First-principles data

At the r2SCAN level, S replacing O in Ru4Cu3O12 in #204 (1 in 24) shows a lattice constant a of 7.368 Å, a mean distance from the doped site to its 3 nearest neighbours of 2.096 Å and a change in volume per atom of 2.561 %.
At the HSE06+D3 level, nickel dioxide (NiO2) in #166 shows a lattice constant a of 2.761 Å, a lattice constant c of 13.73 Å, a density of 4.984 g/cm³, a mean distance to the nearest neighbour of 1.846 Å and a mean spacing of the layers of 4.575 Å.
At the r2SCAN level, In substituting for Cd (site 1 of 3) in Cd3Zn5Se4Te4 in Cm (1 in 9) shows a lattice constant a of 7.409 Å, a lattice constant b of 4.277 Å, a lattice constant c of 28.45 Å, a mean distance from the doped site to its 4 nearest neighbours of 2.769 Å and a change in volume per atom of 0.546 %.
At the PBEsol level, MgTiO3 in P-1 shows a lattice constant a of 5.412 Å, a lattice constant b of 5.450 Å and a lattice constant c of 5.736 Å.